Calculated properties

[hybrid DFT (HSE06)] TaNbCrRu in P4mm (remark: doubtful: it includes the strain energy of another functional's geometry): energy of formation = -0.17 eV per atom
[DFT (r2SCAN)] MnGa₁₂ in Im3̄ (remark: doubtful): shear modulus (Hill average) = 20.96 GPa, Young's modulus (Hill average) = 55.97 GPa, elastic constant C11 = 84.94 GPa, elastic constant C12 = 42.50 GPa, elastic constant C44 = 20.79 GPa, Poisson's ratio (Hill average) = 0.335
[DFT (PBEsol)] Ca2Sn2AsP, (110) film, about 12 Å thick, with Ba for the outermost Ca: work function = 2.92 eV
[DFT (PBEsol)] Ir₄ZnSn₇ in Immm, near pair (remark: doubtful): interaction energy of the pair (negative for attraction) = 0.237 eV
[DFT (PBEsol)] RbK2TeH in P4/mmm: mean electronic relative permittivity = 3.983, long-wavelength refractive index (mean over directions) = 1.996
[PET-OMat-S (machine-learned potential)] Sr₄PbS₅ in I4/m (remark: without LO-TO splitting): top optical phonon = 215 cm⁻¹
[HSE12] CrSCl in Pmmn, sheet, 1 layer: largest spin moment on one atom = 2.959 μB
[PET-OMat-S (machine-learned potential)] LaCu2F6 in C2/m, (110) surface, 3.7 Å film: surface energy = 0.27 J/m²
[MACE-MPA-0+D3(BJ) (machine-learned potential)] calcium zirconium oxide in R3c (remark: without LO-TO splitting): top optical phonon = 735 cm⁻¹
[OFR2] PdAsO₄ in I4₁md, Sn substituting for As, 1 out of 6 (remark: doubtful: it includes the strain energy of another functional's geometry): substitution energy = -1.87 eV
[hybrid DFT (HSE06)] (001) K₄InBr₅ surface in I4/m, 9.8-Å-thick slab: ionization potential = 5.53 eV
[PBEsol+DMFT] CoNi₃CuAl₅ in P4mm: largest lasting moment of a d shell in the paramagnet = 0.258 μB, largest instantaneous moment of a d shell = 1.323 μB